{"formula": "GaAs", "case": "O dopant on an As site neighboring a H interstitial defect, charge +1, spin 1/2, about Cs symmetry, nucleus: As with 4 Ga at 2.43 to 2.45 Å, 2.43 Å from the atom with the most spin, mean of 2 alike", "xc": "r²SCAN on HSE06 geometries", "remark": "this charge is never the stable one", "⁷⁵As NQCC [MHz]": 11.1, "Voronoi atomic spin population ρ [electrons]": 0.051}